- TaNbP2 (P-6m2), at 3 GPa: GGA-PBE total density of states (TDOS) at EF 0.639 states/eV per atom, mean magnitude of the group velocity on the Fermi surface 3.312 10⁵ m/s